Simulation summary

LDA run on Cd8S3Se4Te (space group No. 123) finished: average DOS within approximately ±0.4 eV of the Fermi level = 0.228 states/eV per atom
r2SCAN+rVV10 run on W3PtS6Se2 (space group No. 156), in the unit cell of Zr3PtS6Se2 finished: average DOS within approximately ±0.4 eV of the Fermi level = 0.541 states/eV per atom
PBEsol run on NbNi5Mo6 (space group No. 71) finished: average DOS within approximately ±0.4 eV of the Fermi level = 1.196 states/eV per atom
r2SCAN run on Fe4GaAl5 (space group No. 123), ferromagnetic (110) planes stacked antiferromagnetically finished: average DOS within approximately ±0.4 eV of the Fermi level = 0.515 states/eV per atom, largest atomic spin magnetic moment = 2.190 μ_B, E − EFM (reference started ferromagnetic) = -38.80 meV per Fe atom
rMS-RPBEl run on AlB2-type TaB2 (space group P6/mmm) finished: average DOS within approximately ±0.4 eV of the Fermi level = 0.332 states/eV per atom
rev-vdW-DF2 run on NbWSe2Te2 (space group P3m1) (remark: doubtful: the average over energy may be far from the value at the Fermi level itself, and can even change the other way) finished: average DOS within approximately ±0.4 eV of the Fermi level = 0.498 states/eV per atom
TASK run on TaMo2Si3C6 (space group No. 156) finished: average DOS within approximately ±0.4 eV of the Fermi level = 0.377 states/eV per atom
r2SCAN run on Ta2Nb2MoP5 (space group P-6m2), P-6m2 order with 20% unlike pairs finished: average DOS within approximately ±0.4 eV of the Fermi level = 0.285 states/eV per atom, total energy with respect to the P-6m2 configuration with 13% unlike-atom pairs = -3.576 meV per atom
OFR2 run on SnSi2 (space group No. 53), [010] axis strained uniaxially by +1% finished: average DOS within approximately ±0.4 eV of the Fermi level = 0.126 states/eV per atom
MS-PBEl run on Ca2Ag2Ni7Au (space group Pm) finished: average DOS within approximately ±0.4 eV of the Fermi level = 0.981 states/eV per atom
GFN1-xTB (tight binding) run on Pt3ZrTeSe7 (space group No. 156), at 1 GPa (remark: doubtful: it relaxed to a cell whose proportions differ from the given one's by over 8%) finished: average DOS within approximately ±0.4 eV of the Fermi level = 0.692 states/eV per atom
r2SCAN run on Hf3Nb4N7 (space group No. 166), at 6 GPa finished: average DOS within approximately ±0.4 eV of the Fermi level = 0.377 states/eV per atom
rVV10 run on TaNbSn2Se6Te2 (space group No. 156) finished: average DOS within approximately ±0.4 eV of the Fermi level = 0.423 states/eV per atom
PBEsol run on CrPt2Ga (space group P4/mmm) finished: average DOS within approximately ±0.4 eV of the Fermi level = 0.427 states/eV per atom, G_Hill = 89.91 GPa, E_VRH = 235.2 GPa, largest atomic spin magnetic moment = 3.259 μ_B, Hill-averaged Poisson ratio = 0.308, longitudinal wave speed cL in a polycrystal = 4.688 km s⁻¹
HSE12 run on RhSn2 (space group Cmce) finished: average DOS within approximately ±0.4 eV of the Fermi level = 0.265 states/eV per atom
PBEsol run on Fe3Pt2PdNi6 (space group No. 25), at 10 GPa finished: average DOS within approximately ±0.4 eV of the Fermi level = 0.933 states/eV per atom, spin polarization near the Fermi level = -55.82 %, largest atomic spin magnetic moment = 3.014 μ_B
HSE06+D3(BJ) run on Lu2Br5 (space group P21/m), +1.5% uniaxial strain along [010] (remark: doubtful: the average over energy may be far from the value at the Fermi level itself, and can even change the other way) finished: average DOS within approximately ±0.4 eV of the Fermi level = 0.348 states/eV per atom
r2SCAN run on KV2S2O (space group No. 123), +1.6% biaxial strain parallel to (001), zero out-of-plane strain finished: average DOS within approximately ±0.4 eV of the Fermi level = 0.314 states/eV per atom, largest atomic spin magnetic moment = 1.769 μ_B, E(ε) − E(0) = 7.139 meV per atom, mean biaxial stress (tension positive) = 3.826 GPa
SCAN+rVV10 run on Ba5YC6 (space group C2/m), +0.75% uniaxial strain along [010] finished: average DOS within approximately ±0.4 eV of the Fermi level = 1.084 states/eV per atom
r2SCAN run on ZrIr2SiGe (space group No. 107) finished: average DOS within approximately ±0.4 eV of the Fermi level = 0.338 states/eV per atom
WC run on Ir2ZnAl (space group No. 221) (remark: doubtful) finished: average DOS within approximately ±0.4 eV of the Fermi level = 0.274 states/eV per atom
BEEF-vdW run on LaWO4 (space group No. 88) (remark: doubtful: a missing or small moment may come from starting with too little spin, or none) finished: average DOS within approximately ±0.4 eV of the Fermi level = 0.542 states/eV per atom
r2SCAN run on Cu2CaGeTe4 (space group No. 40) finished: average DOS within approximately ±0.4 eV of the Fermi level = 0.477 states/eV per atom
HSE12 run on Mo16AgAu (space group C2/m), +0.8% uniaxial strain along [100] finished: average DOS within approximately ±0.4 eV of the Fermi level = 0.595 states/eV per atom
OFR2 run on MoO2 (space group No. 60) finished: average DOS within approximately ±0.4 eV of the Fermi level = 0.386 states/eV per atom
PBEsol run on Mg12Ag2AlGa (space group No. 65), -1% equibiaxial strain in (001) finished: average DOS within approximately ±0.4 eV of the Fermi level = 0.376 states/eV per atom, E(ε) − E(0) = 0.719 meV per atom, mean biaxial stress (tension positive) = -0.600 GPa
r2SCAN run on WMoRuCo5 (space group C2), -2.4% uniaxial strain along [010], other dimensions held finished: average DOS within approximately ±0.4 eV of the Fermi level = 0.824 states/eV per atom, uniaxial stress (tension positive) = -13.67 GPa
v2-sregTM run on Au4In3Sb (space group No. 69) finished: average DOS within approximately ±0.4 eV of the Fermi level = 0.392 states/eV per atom
MS-B86bl run on Hf2TaNbCr8 (space group No. 115) finished: average DOS within approximately ±0.4 eV of the Fermi level = 0.692 states/eV per atom
OFR2 run on Co2Rh3NiAl6 (space group No. 6) finished: average DOS within approximately ±0.4 eV of the Fermi level = 0.445 states/eV per atom
r2SCAN run on Ta2MoWSi2C6 (space group No. 8), -1.2% equibiaxial strain in (001) finished: average DOS within approximately ±0.4 eV of the Fermi level = 0.384 states/eV per atom, E(ε) − E(0) = 4.387 meV per atom, mean biaxial stress (tension positive) = -4.724 GPa
MS0 run on Hf4CO (space group No. 109) finished: average DOS within approximately ±0.4 eV of the Fermi level = 0.406 states/eV per atom